First-principles data

r2SCAN run on HfVO4 (space group P21), (001) surface, 5.0 Å film finished: largest atomic spin magnetic moment = 0.843 Bohr magnetons
r2SCAN run on trigonal FeGa2S4 finished: largest atomic spin magnetic moment = 3.420 Bohr magnetons
r2SCAN run on Ge3Si3N8 (space group P31c), neutral Si vacancy, 28-atom cell (remark: doubtful) finished: largest atomic spin magnetic moment = 0.720 Bohr magnetons
PBE run on NiZrF6 (space group Fm-3m) finished: largest atomic spin magnetic moment = 1.696 Bohr magnetons